Within LDA (CP2K, unrelaxed, minimal basis), a Σ = 5 (310) boundary in copper containing sulfur in interstitial void 1 is found to have a specific grain boundary resistance of 0.7423 fΩ m².

Within PET-MAD (a learned potential, unrelaxed), an amorphous Ti0.50(Si,Ge)0.50 contact on Si0.5Ge0.5 (sample 23) with P next to 1 Ti, 3 Ge and 4 Si atoms at void site 1 of the film is found to have an E_seg relative to the bulk of 2.33 eV.

oxygen adsorbed on Be(0001) strained by +5% was studied in BEEF-vdW (VASP, free layers: 2, k points: 12, layers: 4), where its ΔE_ads(O, θ = 1/4 ML) equals -4.14 eV and its ΔE_ads(O, 1/4 → 1/2 ML) equals -4.38 eV.

the C-doped Ru (10-12) GB (interstitial site 1) was studied in PET-MAD (a learned potential), where its segregation energy per defect equals -0.12 eV, its grain boundary excess energy equals 0.627 J/m² and its excess volume equals 0.391 angstrom.

C for Ge in the film (site 16, with 8 Ti as neighbours) at a contact of amorphous Ti0.50(Si,Ge)0.50 on Si0.5Ge0.5, wide sample 2 was studied in PET-MAD (a learned potential, unrelaxed), where its E_seg relative to the bulk equals -0.521 eV.

Within OrbMol (a learned potential, on PBE0 structures), H(H3C)2Si–OSiF3 is found to have a silicon–oxygen bond dissociation energy (BDE) of 6.218 eV and a reaction energy ΔE with a single F atom of -0.361 eV.

Within r²SCAN (VASP, four layers), O/Re(1 ML)/Pd(111) (ε = -4.9%) is found to have a ΔE_ads(O, θ = 1/4 ML) of -3.27 eV, a ΔE_ads(O, 1/4 → 1/2 ML) of -3.09 eV, an adsorption energy of oxygen on increasing the coverage from 1/2 to 1 ML of -2.77 eV, a Φ(1/4 ML) − Φ(clean) of 0.03 eV and a ν(O–surface) at 1/4 ML coverage of 596 1/cm.

the Ru (10-13) GB with S_i (site 1) + C_Ru (loose site) was studied in r²SCAN (CP2K, on a learned potential's structure), where its specific grain boundary resistance equals 0.6835 fΩ m².

a-Ti0.50Si0.50/Si interface model 10 with In_Si in plane 2 (site 1, 4 Si in the first shell) was studied in r²SCAN (VASP, relaxed), where its E_seg relative to the bulk equals -0.649 eV, its change in electron barrier height (ΔΦB,n) equals 0.243 eV and its volume expansion caused by the dopant equals 6.57 Å^3.

a Σ27(115) Cu GB with C_i in cavity 2 was studied in LDA (CP2K, on a learned potential's structure), where its specific grain boundary resistance equals 0.7017 fΩ m².

Within r²SCAN (VASP, relaxed, arrangements: 3), Pb hopping along O-Si⁴⁺-O at a Si(110)/SiO2 interface, model A (around 35: Si-O-Si 150° and 153°) at -0.1% strain is found to have a formation energy referenced to the atom in crystalline Si of 1.97 eV and an energy difference for the hop (final minus initial) of 0.652 eV.

Within r²SCAN (Psi4), the insertion of Al(SiH3) into the H3Si–OH bond is found to have a well depth of the reactant complex of 51.02 kJ/mol, an energy of the insertion transition state relative to the free reactants of -27.96 kJ/mol and a reaction energy ΔE of -198.30 kJ/mol.

Within PET-OMATPES (a learned potential), a Σ17(410) grain boundary in Co with F in hole 1 and F in hole 3 is found to have a segregation energy per defect of -2.50 eV, a grain boundary excess energy of -1.72 J/m² and an excess volume of 1.03 angstrom.

Within LDA (CP2K, on a learned potential's structure), a Σ3 twist (110) grain boundary in Cu with its tight atom taken out, in a 2-fold cell is found to have a specific grain boundary resistance of 0.1899 fΩ m².

Within PET-MAD (a learned potential), a Σ = 5 (310) boundary in molybdenum containing oxygen in interstitial void 1 is found to have a segregation energy per defect of -2.05 eV and an excess volume of 0.346 angstrom.

oxygen on V(110) at -3% strain was studied in BEEF-vdW (VASP, free layers: 2, layers: 4), where its ΔE_ads(O, θ = 1/4 ML) equals -4.76 eV and its Φ(1/4 ML) − Φ(clean) equals -0.10 eV.

As for Si in the film (site 11, with 4 Ti and 3 Si as neighbours) at a contact of amorphous Ti0.50Si0.50 on Si, wide sample 5 was studied in r2SCAN, where its volume expansion caused by the dopant equals 3.76 Å^3, its residual energy following removal of the dopant impurity equals 0.00017 eV and its magnitude of the residual volume change after removing the dopant equals 0.35 Å^3.

Within r²SCAN (our DFT code), O/V(1 ML)/Ir(111) is found to have a ΔE_ads(O, θ = 1/4 ML) of -6.15 eV, a ΔE_ads(O, 1/4 → 1/2 ML) of -5.32 eV, an adsorption energy of oxygen on increasing the coverage from 1/2 to 1 ML of -4.10 eV, a Φ(1/4 ML) − Φ(clean) of -0.14 eV and a ν(O–surface) at 1/4 ML coverage of 530 1/cm.

Within a tunnelling model on HSE06+SOC, a-Ti0.50Ge0.50/Ge interface model 4 with In_Ge in plane 1 (site 3, 4 Ge in the first shell) is found to have a log₁₀(ρc in Ω·cm²) of -9.29.

O/Ti(1 ML)/Re(0001) (ε = +2%) was studied in HSE06 (VASP, free layers: 2, layers: 4) (remark: may be unconverged), where its Φ(1/4 ML) − Φ(clean) equals 0.30 eV.

the Mo Σ5(310) grain boundary co-doped with one C atom in each of voids 1 and 2 and one O atom in place of Mo at the compressed site was studied in PET-MAD (a learned potential), where its segregation energy per defect equals -1.32 eV and its excess volume equals 1.47 angstrom.

Within ωB97M-V (Psi4), GeH(CH3) insertion into H3Sn-Cl is found to have a well depth of the reactant complex of 36.99 kJ/mol and a reaction energy ΔE of -166.02 kJ/mol.

Within a tunnelling model on r²SCAN (VASP, relaxed), the S dopant occupying Si site 1 in plane 2 of an amorphous Ti0.50Si0.50 contact to Si (1 Ti and 4 Si nearest neighbors, sample 11) is found to have a log₁₀(ρc in Ω·cm²) of -9.30.

Within PET-MAD (a learned potential), nitrogen diffusion via O-Si⁴⁺-O around site 105 (Si-O-Si bond angles of 144° and 167°) in +1.0%-strained amorphous SiO2 in the presence of an O vacancy is found to have a formation energy referenced to the atom in crystalline Si of 3.91 eV and an energy difference for the hop (final minus initial) of -0.850 eV.

oxygen adsorbed on Rh(111) strained by -3.5% was studied in PET-MAD (a learned potential), where its ΔE_ads(O, θ = 1/4 ML) equals -2.67 eV, its ΔE_ads(O, 1/4 → 1/2 ML) equals -2.29 eV, its adsorption energy of oxygen on increasing the coverage from 1/2 to 1 ML equals -0.941 eV and its ν(O–surface) at 1/4 ML coverage equals 534 1/cm.

Within PET-MAD (a learned potential), O hopping along Ge(for Si⁰)-Si²⁺-O at a Si(001)/SiO2 interface, model B (entry 30: Si-Si 2.37 Å, Si-O-Si 143°) at +3.0% strain is found to have an energy difference for the hop (final minus initial) of 4.70 eV and an energy barrier for the hop of 4.88 eV.

a Σ = 5 (210) rhodium grain boundary with nitrogen segregated to the tight substitutional site was studied in PET-MAD (a learned potential), where its segregation energy per defect equals -0.721 eV, its grain boundary excess energy equals 0.656 J/m² and its excess volume equals 0.554 angstrom.

Within PET-MAD (a learned potential), Zn hopping along Si¹⁺-O-Si²⁺ at a Si(111)/SiO2 interface, model E (across 14: Si-O-Si 130°) is found to have a formation energy referenced to the atom in crystalline Si of 0.88 eV and an energy barrier for the hop of 1.21 eV.

Within PET-MAD (a learned potential), S migration along Si²⁺–O–Si³⁺ at the Si(001)/SiO2 interface under +6.0% strain (model B, across site 19, Si–O–Si angle 148°) is found to have an energy difference for the hop (final minus initial) of 0.406 eV and an energy barrier for the hop of 1.02 eV.

Within PET-MAD (a learned potential), Ga hop along O–Al–O (Al for Si⁴⁺, thick Si(001)/SiO2 interface, model C, around site 30, θ(Si–O–Si) = 162°, 138°) is found to have an energy difference for the hop (final minus initial) of -0.308 eV and an energy barrier for the hop of 0.116 eV.

O adsorbed on a Fe/Zn/Fe(110) sandwich structure strained by -3.5% was studied in r²SCAN (VASP), where its ΔE_ads(O, θ = 1/4 ML) equals -3.60 eV, its ΔE_ads(O, 1/4 → 1/2 ML) equals -1.99 eV, its adsorption energy of oxygen on increasing the coverage from 1/2 to 1 ML equals -1.34 eV and its ν(O–surface) at 1/4 ML coverage equals 467 1/cm.

Within r²SCAN (CP2K, on a learned potential's structure), a (11-22) grain boundary in Ru with S at interstitial site 1 and vacancies at both the expanded site and the compressed site is found to have a specific grain boundary resistance of 1.035 fΩ m².